First-principles data

Q: What does LAK on r²SCAN geometries give for a Zn atom (bonded to 4 O at 1.97 to 2.06 Å) in amorphous InGaZnO4 (undefected host, quenched structure no. 2) (remark: such values missed their lab check; a learned potential made the glass)?
A: The QCC C_Q for Zn-67 is -19.7 MHz.